DFT results

Q: What does r²SCAN give for Cs4BeSb2 (R-3m, rhombohedral)?
A: The volume is 51.0 Å³ per atom.

Task: estimate the PET-OMat-S+D3(BJ) (machine-learned potential) result for Ba3Sc2WO9 (P-3m1).
Answer: volume 14.2 Å³ per atom